Simulation summary

magnesium cobaltite (MgCo2O4) (#59) / DFT (LDA) / calculated smallest direct gap 0.476 eV
Hf6Ni7Ga8Al8 (#225) / DFT-PBE / largest spin moment on one atom 0.000 μB